Relaxed structures from a DFT study of Sn on Ga's site at the As core of the 90° Shockley partial in GaAs (F-43m)

They can include metastable forms and reference structures, such as a clean host or a free molecule. Learned potentials proposed many of the starting structures, and made any amorphous part.

The defect in the dipole's cell (As288Ga287Sn, charge -1), relaxed in r2SCAN:
576
Lattice="19.6274 -19.6999 0.0151 21.968 19.6999 -0.0305 0 0 16.0337" pbc="T T T"
As 22.626 -13.536 0.008
Ga 18 -12.714 0.008
As 10.98 -10.255 0.015
As 17.966 -10.256 0.008
As 24.881 -10.23 0.005
Ga 20.285 -9.442 0.009
As 20.31 -6.989 0.014
As 27.206 -6.981 0.007
Ga 22.624 -6.17 0.011
Ga 29.508 -6.186 0.014
Ga 8.596 -6.116 0.013
Ga 15.701 -6.144 0.003
As 8.504 -3.66 0.015
As 15.825 -3.688 0.001
As 22.72 -3.722 0.019
As 29.557 -3.734 0.002
Ga 3.815 -2.864 0.007
Ga 18.184 -2.875 0.01
Ga 25.026 -2.903 0.011
As 18.513 -0.43 0.011
Ga 1.116 0.417 0.013
Ga 20.831 0.418 0.002
As 35.446 2.822 -0.013
As 21.135 2.866 0.01
As 28.15 2.942 0.025
As 14.357 2.997 -0.003
Ga 16.64 3.744 0.008
Ga 23.467 3.701 0.011
As 30.602 6.093 0.015
As 16.712 6.179 0.008
As 23.581 6.159 0.006
Ga 19.005 6.986 0.003
Ga 25.909 6.981 0.008
Ga 32.936 6.953 -0.013
As 12.136 9.412 -0.015
As 19.026 9.433 -0.001
As 25.946 9.441 -0.002
Ga 14.434 10.202 0.02
Ga 21.322 10.262 -0.008
Ga 28.274 10.259 0.004
As 21.285 12.717 -0.019
As 28.248 12.724 -0.012
Ga 16.693 13.462 -0.02
Ga 23.586 13.544 -0.019
As 25.138 -0.46 0.079
As 3.456 -0.414 0.073
Ga 7.908 0.399 0.058
Ga 30.588 3.598 0.059
As 14.411 12.638 0.051
Ga 31.865 -3.016 0.167
Ga 13.879 0.616 0.276
As 32.394 -0.622 0.608
Ga 11.637 0.61 1.309
As 34.691 -0.612 1.707
Ga 12.177 -6.052 1.943
As 12.237 -3.57 1.855
As 10.966 2.932 1.9
Ga 8.705 7.016 1.948
As 16.986 -16.817 1.999
Ga 19.289 -15.984 2.009
As 19.172 -13.533 2.009
As 26.047 -13.502 1.991
Ga 14.468 -12.749 2.009
Ga 21.478 -12.714 2.011
As 14.464 -10.266 2.006
As 21.441 -10.26 2.011
As 28.308 -10.253 1.992
Ga 30.618 -9.503 1.999
Ga 9.816 -9.392 2.024
Ga 16.798 -9.438 2.015
Ga 23.743 -9.431 2.013
As 30.609 -7.078 2.001
As 16.834 -6.971 2.024
As 23.768 -6.981 2.014
As 9.828 -6.899 2.013
Ga 19.17 -6.16 2.022
Ga 26.074 -6.171 2.01
As 5.029 -3.669 2.02
As 19.286 -3.701 2.034
As 26.154 -3.717 2.01
Ga 35.107 -3.023 1.977
Ga 21.618 -2.867 2.029
Ga 28.465 -2.937 2.009
Ga 14.679 -2.814 1.986
As 28.732 -0.476 1.992
Ga 17.487 0.404 2.046
Ga 39.304 0.432 1.964
As 4.239 2.874 1.997
As 17.713 2.86 2.014
As 24.604 2.88 2.026
Ga 34.154 3.567 1.988
Ga 20.015 3.692 2.02
Ga 26.978 3.703 2.05
Ga 6.492 3.757 1.961
Ga 13.21 3.817 1.975
As 20.128 6.148 2.009
As 34.098 6.07 1.984
As 13.271 6.236 2.004
As 27.072 6.166 2.023
Ga 29.434 6.936 2.03
Ga 15.577 6.977 2.012
Ga 22.435 6.985 2.01
As 15.586 9.411 2.018
As 22.474 9.443 2
As 29.463 9.427 2.007
Ga 17.875 10.235 2.003
Ga 24.787 10.275 2
As 17.84 12.681 1.993
As 24.764 12.735 1.989
Ga 20.123 13.519 1.987
Ga 27.082 13.57 1.995
As 20.018 15.972 1.97
Ga 22.295 16.815 1.971
As 21.982 19.273 1.98
Ga 32.896 -6.301 2.093
Ga 7.348 -2.79 2.061
As 15.198 -0.404 2.068
As 21.844 -0.411 2.062
Ga 4.653 0.425 2.062
Ga 24.151 0.45 2.082
As 31.703 2.76 2.112
As 32.86 -3.872 2.19
As 7.035 -0.337 2.203
Ga 31.009 0.38 2.361
As 11.749 -0.362 3.638
Ga 35.713 0.408 3.826
Ga 11.19 -2.751 3.916
As 38.098 -0.43 3.892
Ga 9.856 3.804 3.929
As 9.846 6.236 3.945
As 20.443 -16.823 4.012
Ga 22.733 -15.993 4.019
As 15.677 -13.545 4.008
As 22.621 -13.543 4.015
Ga 18 -12.72 4.012
Ga 24.911 -12.72 4.011
As 10.98 -10.265 4.021
As 17.972 -10.261 4.014
As 24.867 -10.274 4.014
Ga 27.163 -9.476 4.003
Ga 13.302 -9.392 4.003
Ga 20.291 -9.442 4.015
As 20.327 -6.985 4.019
As 27.159 -7.044 4.013
As 13.32 -6.903 3.984
Ga 29.471 -6.336 4.008
Ga 22.641 -6.156 4.017
Ga 15.676 -6.114 4.027
Ga 8.675 -6.001 4.024
As 29.456 -3.924 3.996
As 36.245 -3.768 3.997
As 22.754 -3.701 4.022
As 15.766 -3.649 4.041
As 8.7 -3.493 4.029
Ga 3.792 -2.877 4.013
Ga 18.146 -2.857 4.038
Ga 25.068 -2.877 4.016
As 3.454 -0.421 4.016
As 25.32 -0.422 4.026
Ga 1.139 0.423 3.992
Ga 27.626 0.402 3.952
As 28.139 2.829 4.045
As 14.282 2.866 3.964
As 21.137 2.871 4.03
As 35.42 2.852 3.973
As 7.572 3 3.991
Ga 16.579 3.673 4.012
Ga 23.469 3.715 4.03
Ga 37.755 3.697 3.965
As 16.684 6.126 4.012
As 23.589 6.175 4.018
Ga 32.938 6.94 3.999
Ga 12.138 7.017 4.005
Ga 18.982 6.954 4.012
Ga 25.917 7.008 4.02
As 12.131 9.443 4.007
As 19.016 9.407 4.003
As 25.966 9.473 4.007
Ga 14.443 10.188 4.027
Ga 21.312 10.247 4.004
Ga 28.302 10.303 4.003
As 21.279 12.702 3.991
As 28.308 12.787 3.993
Ga 16.694 13.482 3.999
Ga 23.577 13.532 3.991
As 23.465 15.986 3.978
Ga 18.86 16.817 3.96
As 18.464 -0.411 4.115
Ga 14.047 0.392 4.057
Ga 20.79 0.423 4.091
Ga 30.569 3.601 4.113
As 30.593 6.091 4.06
As 14.43 12.616 4.052
Ga 31.672 -3.05 4.191
Ga 8.071 0.612 4.29
As 31.151 -0.644 4.694
Ga 10.307 0.602 5.332
As 28.875 -0.616 5.786
As 34.813 -0.479 5.871
Ga 39.257 0.418 5.914
As 10.938 2.925 5.911
As 16.962 -16.826 6.004
Ga 19.273 -15.997 6.014
As 19.163 -13.541 6.019
As 26.045 -13.501 6.029
Ga 14.508 -12.705 6.012
Ga 21.471 -12.722 6.021
As 21.434 -10.266 6.022
As 28.311 -10.257 6.007
As 14.485 -10.236 6.003
Ga 30.614 -9.484 6.03
Ga 9.817 -9.394 6.025
Ga 16.817 -9.425 6.017
Ga 23.736 -9.439 6.016
As 30.608 -7.057 6.034
As 16.855 -6.966 6.015
As 23.76 -6.99 6.023
As 9.827 -6.903 6.026
Ga 19.189 -6.154 6.023
Ga 26.067 -6.196 6.021
Ga 12.173 -6.055 6.009
As 5.004 -3.699 6.01
As 19.316 -3.699 6.025
As 26.134 -3.749 6.026
As 12.224 -3.568 6.009
Ga 28.438 -3.021 5.986
Ga 21.653 -2.864 6.032
Ga 35.088 -2.944 5.981
Ga 7.308 -2.811 6.012
As 21.972 -0.416 6.049
As 4.234 2.878 6.012
As 17.687 2.86 6.029
As 24.615 2.883 6.032
Ga 13.229 3.712 5.977
Ga 20.004 3.687 6.029
Ga 26.974 3.699 6.024
Ga 34.234 3.681 6.016
Ga 6.498 3.759 6.021
As 20.12 6.146 6.021
As 34.155 6.147 6
As 13.256 6.161 5.994
As 27.074 6.163 6.021
Ga 15.558 6.946 6.014
Ga 8.71 7.005 5.968
Ga 22.43 6.979 6.021
Ga 29.42 6.974 6.037
As 15.583 9.383 6.022
As 22.469 9.436 6.011
As 29.456 9.451 6.015
Ga 17.872 10.216 6.004
Ga 24.783 10.264 6.011
As 17.847 12.662 5.991
As 24.753 12.721 5.998
Ga 20.123 13.527 5.99
Ga 27.069 13.547 5.992
As 20.018 15.985 5.968
Ga 22.297 16.827 5.977
As 21.984 19.286 5.957
Ga 32.907 -6.3 6.062
As 32.878 -3.869 6.113
Ga 14.633 -2.784 6.069
As 6.753 -0.401 6.095
Ga 4.476 0.416 6.053
Ga 17.294 0.417 6.109
Ga 24.295 0.435 6.052
As 31.91 2.812 6.117
As 14.906 -0.333 6.217
Ga 32.572 0.42 6.357
As 10.197 -0.387 7.64
Ga 10.812 -2.775 7.915
As 38.234 -0.439 7.949
Ga 27.91 0.414 7.948
Ga 35.931 0.377 7.861
Ga 9.87 3.774 7.931
As 20.432 -16.825 8.021
Ga 22.723 -15.994 8.025
As 15.681 -13.534 8.02
As 22.625 -13.537 8.025
Ga 18.002 -12.71 8.026
Ga 24.907 -12.675 8.02
As 10.983 -10.252 8.032
As 17.973 -10.25 8.026
As 24.881 -10.232 8.022
Ga 13.316 -9.416 8.012
Ga 20.293 -9.432 8.028
Ga 27.186 -9.43 8.012
As 20.33 -6.974 8.032
As 27.207 -6.984 8.026
As 13.356 -6.943 7.991
Ga 29.515 -6.201 8.035
Ga 8.596 -6.116 8.032
Ga 15.706 -6.14 8.023
Ga 22.649 -6.148 8.032
As 36.249 -3.8 7.963
As 8.502 -3.66 8.033
As 15.832 -3.685 8.021
As 22.775 -3.689 8.037
As 29.569 -3.747 8.025
Ga 3.814 -2.864 8.025
Ga 18.194 -2.869 8.035
Ga 25.101 -2.861 8.037
As 18.535 -0.425 8.04
As 25.511 -0.418 7.983
Ga 1.113 0.417 8.031
Ga 20.865 0.416 8.042
As 35.446 2.818 7.999
As 7.627 2.88 8.001
As 21.142 2.868 8.033
As 28.188 2.859 7.998
As 14.353 2.999 8.016
Ga 23.475 3.702 8.037
Ga 37.754 3.706 7.992
Ga 16.635 3.75 8.03
As 30.603 6.11 8.029
As 9.839 6.207 7.967
As 16.708 6.184 8.027
As 23.583 6.159 8.027
Ga 12.138 6.979 7.997
Ga 19 6.992 8.023
Ga 25.914 6.974 8.029
Ga 32.941 6.957 8.006
As 12.135 9.409 8.005
As 19.024 9.437 8.017
As 25.948 9.436 8.017
Ga 14.44 10.18 8.023
Ga 21.32 10.266 8.012
Ga 28.274 10.26 8.023
As 14.423 12.608 8.04
As 21.284 12.72 8
As 28.248 12.724 8.006
Ga 16.696 13.458 7.987
Ga 23.584 13.548 8
As 23.478 16.002 7.986
Ga 18.864 16.797 7.972
As 3.453 -0.413 8.091
Ga 7.908 0.399 8.076
Ga 30.593 3.624 8.072
Ga 31.887 -3.038 8.169
Ga 13.869 0.62 8.299
As 32.459 -0.646 8.593
Ga 11.631 0.613 9.33
As 34.72 -0.631 9.727
As 12.238 -3.569 9.871
As 10.963 2.935 9.919
As 16.982 -16.818 10.017
Ga 19.286 -15.984 10.026
As 19.173 -13.531 10.027
As 26.046 -13.502 10.009
Ga 14.474 -12.743 10.026
Ga 21.479 -12.71 10.028
As 14.471 -10.261 10.023
As 21.446 -10.255 10.028
As 28.306 -10.251 10.013
Ga 30.615 -9.503 10.021
Ga 9.818 -9.391 10.042
Ga 16.805 -9.431 10.033
Ga 23.749 -9.423 10.03
As 30.609 -7.079 10.027
As 16.846 -6.963 10.041
As 23.783 -6.97 10.033
As 9.829 -6.899 10.03
Ga 19.185 -6.15 10.039
Ga 26.09 -6.153 10.031
Ga 12.178 -6.051 9.96
As 5.027 -3.669 10.038
As 19.316 -3.69 10.048
As 26.201 -3.697 10.039
Ga 35.134 -3.044 9.981
Ga 21.659 -2.855 10.043
Ga 28.52 -2.908 10.044
Ga 14.68 -2.811 10.001
As 28.842 -0.453 9.995
As 22 -0.409 10.04
Ga 24.38 0.418 10.028
Ga 39.282 0.429 9.972
As 4.238 2.874 10.015
As 17.713 2.866 10.031
As 24.647 2.871 10.03
Ga 34.155 3.574 10.002
Ga 20.017 3.698 10.036
Ga 27.023 3.659 10.044
Ga 6.491 3.757 9.979
Ga 13.207 3.82 9.993
As 27.093 6.134 10.025
As 34.107 6.076 10
As 13.268 6.238 10.023
As 20.127 6.153 10.026
Ga 29.441 6.939 10.05
Ga 8.703 7.018 9.968
Ga 15.574 6.981 10.031
Ga 22.436 6.984 10.029
As 15.583 9.415 10.037
As 22.473 9.444 10.018
As 29.465 9.429 10.024
Ga 17.871 10.239 10.02
Ga 24.786 10.275 10.016
As 17.835 12.685 10.009
As 24.762 12.735 10.007
Ga 20.118 13.524 10.003
Ga 27.08 13.57 10.013
As 20.011 15.976 9.984
Ga 22.288 16.818 9.988
As 21.967 19.274 9.993
Ga 32.914 -6.356 10.079
As 32.916 -3.95 10.143
Ga 7.346 -2.79 10.079
As 15.197 -0.401 10.081
Ga 4.651 0.425 10.08
Ga 17.485 0.409 10.058
As 31.718 2.79 10.107
As 7.033 -0.337 10.221
Ga 31.143 0.394 10.318
As 11.747 -0.362 11.655
Ga 11.189 -2.751 11.931
As 38.094 -0.431 11.914
Ga 35.705 0.399 11.865
Ga 9.854 3.807 11.947
As 20.441 -16.822 12.029
Ga 22.732 -15.99 12.036
As 15.677 -13.547 12.025
As 22.623 -13.539 12.032
Ga 18 -12.719 12.029
Ga 24.913 -12.711 12.028
As 10.983 -10.265 12.038
As 17.976 -10.259 12.031
As 24.874 -10.263 12.031
Ga 27.167 -9.453 12.024
Ga 13.305 -9.39 12.019
Ga 20.296 -9.437 12.033
As 20.338 -6.98 12.036
As 27.173 -7.017 12.037
As 13.323 -6.901 11.999
Ga 29.48 -6.283 12.029
Ga 15.679 -6.112 12.04
Ga 22.654 -6.145 12.038
Ga 8.674 -6.002 12.041
As 29.528 -3.871 12.028
As 36.243 -3.772 12.023
As 22.785 -3.691 12.041
As 8.699 -3.494 12.046
Ga 3.787 -2.876 12.03
Ga 18.155 -2.853 12.042
Ga 25.109 -2.859 12.05
As 3.447 -0.421 12.031
Ga 1.13 0.423 12.006
Ga 20.842 0.417 12.045
As 35.411 2.846 11.991
As 14.281 2.867 11.98
As 21.153 2.868 12.033
As 7.572 3.001 12.009
Ga 16.577 3.679 12.027
Ga 23.491 3.696 12.035
Ga 37.747 3.692 11.984
As 16.681 6.133 12.032
As 9.845 6.237 11.964
As 23.597 6.161 12.026
Ga 32.941 6.939 12.016
Ga 12.136 7.02 12.025
Ga 18.98 6.959 12.028
Ga 25.925 6.994 12.018
As 12.131 9.446 12.028
As 19.012 9.411 12.021
As 25.969 9.463 12.014
Ga 21.309 10.249 12.02
Ga 28.303 10.299 12.02
As 21.273 12.705 12.009
As 28.308 12.785 12.01
Ga 16.689 13.48 12.019
Ga 23.573 13.533 12.007
As 23.459 15.987 11.995
Ga 18.856 16.816 11.98
As 15.773 -3.646 12.052
Ga 31.803 -3.081 12.123
As 18.499 -0.409 12.099
As 25.445 -0.416 12.065
Ga 14.045 0.394 12.069
Ga 27.813 0.353 12.071
As 28.161 2.819 12.069
Ga 30.571 3.594 12.126
As 30.602 6.087 12.075
Ga 14.442 10.192 12.051
As 14.426 12.616 12.076
Ga 8.071 0.612 12.307
As 31.511 -0.712 12.425
Ga 10.307 0.602 13.349
As 29.273 -0.505 13.845
As 34.873 -0.479 13.948
Ga 39.254 0.416 13.937
As 10.938 2.925 13.927
As 16.959 -16.826 14.023
Ga 19.271 -15.996 14.031
As 19.165 -13.539 14.036
As 26.046 -13.498 14.045
Ga 14.503 -12.712 14.029
Ga 21.474 -12.715 14.038
As 21.442 -10.258 14.039
As 28.313 -10.251 14.024
As 14.482 -10.242 14.019
Ga 30.614 -9.47 14.047
Ga 9.818 -9.395 14.041
Ga 16.814 -9.429 14.032
Ga 23.746 -9.421 14.033
As 16.851 -6.969 14.029
As 23.781 -6.967 14.043
As 9.828 -6.903 14.042
Ga 19.185 -6.157 14.035
Ga 12.174 -6.054 14.024
Ga 26.091 -6.138 14.043
As 5.002 -3.7 14.025
As 19.307 -3.703 14.033
As 12.226 -3.567 14.023
Ga 21.642 -2.872 14.034
Ga 35.096 -2.944 14.017
Ga 7.308 -2.811 14.028
Ga 28.522 -2.846 13.992
As 21.94 -0.422 14.035
Ga 24.252 0.423 14.027
As 4.235 2.88 14.028
As 17.692 2.859 14.037
As 24.623 2.872 14.049
Ga 13.23 3.713 13.993
Ga 20.01 3.682 14.032
Ga 26.982 3.719 14.032
Ga 34.215 3.665 14.035
Ga 6.498 3.761 14.037
As 20.123 6.142 14.031
As 34.151 6.136 14.018
As 13.257 6.162 14.011
As 27.073 6.177 14.031
Ga 8.71 7.011 13.984
Ga 15.556 6.954 14.037
Ga 22.435 6.973 14.028
As 22.47 9.432 14.022
As 29.459 9.447 14.032
Ga 17.87 10.219 14.025
Ga 24.784 10.258 14.019
As 17.842 12.665 14.014
As 24.753 12.717 14.009
Ga 20.118 13.528 14.009
Ga 27.069 13.546 14.008
As 20.011 15.986 13.992
Ga 22.291 16.827 13.997
As 21.982 19.286 13.976
As 30.609 -7.042 14.051
Ga 32.909 -6.283 14.094
As 32.883 -3.858 14.145
As 26.207 -3.683 14.057
Ga 14.636 -2.784 14.079
As 6.752 -0.401 14.11
Ga 4.474 0.416 14.067
Ga 17.309 0.415 14.099
As 31.896 2.774 14.127
Ga 29.425 6.967 14.051
As 15.578 9.394 14.051
As 14.917 -0.334 14.221
Ga 32.595 0.378 14.297
As 10.198 -0.388 15.656
Sn 27.65 0.331 15.778
Ga 10.814 -2.775 15.931
Ga 35.964 0.391 15.913
Ga 9.872 3.774 15.947
As 20.433 -16.824 16.037
Ga 22.723 -15.994 16.041
As 15.679 -13.534 16.038
Ga 24.907 -12.673 16.036
Ga 13.313 -9.419 16.028
Ga 27.185 -9.427 16.026
As 13.352 -6.946 16.007
As 36.242 -3.799 16.004
As 38.255 -0.439 15.987
As 7.629 2.881 16.017
Ga 37.753 3.708 16.01
As 9.841 6.208 15.982
Ga 12.14 6.982 16.012
As 23.479 15.999 16.001
Ga 18.86 16.796 16.003
